crystal	space group	system	theory	remark	mean nearest-neighbour (NN) spacing [Å]	film thickness t from the outermost nuclear positions [Å]	shortest interatomic distance d_min [Å]
Hf1 Mg1 Sc2 (10-10)	R-3m	film 4.6 angstroms in thickness	r2SCAN	-	2.993	3.444	2.854
Al5 Fe3 (110)	P4/mmm	film 10.4 angstroms in thickness	r2SCAN	doubtful	2.458	8.881	2.398